First-principles data

With MACE-MPA-0 (machine-learned potential), we obtain for BaIn$_{2}$TeSe$_{3}$ (#5) an enthalpy of formation of -0.95 eV atom⁻¹.

With MS0, we obtain for MoSnO$_{2}$ (#12) (remark: doubtful: it includes the strain energy of another functional's geometry) an enthalpy of formation of -1.27 eV atom⁻¹.

With PET-MAD-S 1.6 (machine-learned potential), we obtain for vacancy-ordered double perovskite cesium tellurium chloride an enthalpy of formation of -1.55 eV atom⁻¹.

With SG4, we obtain for BaIn$_{4}$Ge$_{2}$Si (#123) (remark: doubtful: it includes the strain energy of another functional's geometry) an enthalpy of formation of -0.12 eV atom⁻¹.